Within r2SCAN meta-GGA, the Ca-Ir-In compound CaIr₂In₃ (Cmcm, no. 63) is found to have a resistivity × MFP, worst axis of 24.2 ×10⁻¹⁶ Ω m².
ZrMnB4 (Pbam) was studied in r2SCAN meta-GGA, where its resistivity × MFP, worst axis equals 35.6 ×10⁻¹⁶ Ω m².